Computed values

Compound, Space group, Case, Functional, Remark, Result
PbTi4Ge, "P-6m2, No. 187", -, RPA@r2SCAN, -, energy of mixing from Ti2Ge and Ti2Pb in the P63/mmc structure 60.39 meV/atom
SnGeO2, "P4/nmm, No. 129", uniaxially strained by +1% along [100], rVV10, -, volume 17 Å³ per atom
InAg2ScO4, "P-3m1, No. 164", -, r²SCAN, doubtful, lattice thermal conductivity across the c axis at 300 K 17.05 W/(m K)
TaZrAs2, "P-6m2, No. 187", -, GGA-PBEsol, without LO-TO splitting, highest zone-center phonon frequency 270 cm⁻¹